| Compound | Space group | Method | Absorption cross section per unit volume of a small sphere in water from 400 to 700 nm [μm²/μm³] | Absorption cross section per unit volume of a small sphere in water from 700 to 1350 nm [μm²/μm³] |
|---|---|---|---|---|
| cubic Y₂ZnIn | Fm3̄m, No. 225 | r2SCAN | 14 | 4.0 |
| orthorhombic MgZnAl | Imma, No. 74 | r2SCAN | 6.2 | 1.6 |
| tetragonal Ba₂Sc₂Sb₂As | I4/mmm, No. 139 | r2SCAN+rVV10 | 13 | 4.9 |
| tetragonal AgZn₄Ga₄ | I4/mmm, No. 139 | r2SCAN | 3.9 | 0.98 |
| Sc3Zn | Immm | r2SCAN | 20 | 7.0 |
| orthorhombic Cr₂IrB₂ | Immm, No. 71 | r2SCAN | 10 | 4.5 |
| SrMgCu4 | F-43m | r2SCAN | 29 | 4.8 |
| monoclinic Y₄Mg₃Ni₂ | P2/m, No. 10 | r2SCAN | 22 | 6.8 |
| rhombohedral Ta₂Al₄C₅ | R3̄m, No. 166 | r2SCAN | 10 | 12 |
| Sc2ZrZnC | P4/mmm | r2SCAN | 13 | 5.1 |
| Hf4CN | Imma | r2SCAN | 19 | 6.7 |
| tetragonal UIrSi₃ | I4mm, No. 107 | r2SCAN | 10 | 4.8 |